Simulation summary

[rev-vdW-DF2] the reaction Ir(C2H4)2(acac)* → Ir(C2H4)2* + acac* on Ir(111) precovered with 11.2 Al per nm², 1.61 nm² cell, acac: acetylacetonate (remark: the surface itself rearranges; the search may have missed a lower arrangement of the layer; DFT didn't follow the whole path): iridium-oxygen distance in the activated complex (bond being broken) = 2.31 Å, magnitude of the TS imaginary frequency with the slab atoms held fixed = 23 1/cm, q_Bader(ads) at the TS = -3.13 e, ZPVE correction to the forward barrier height = -0.02 eV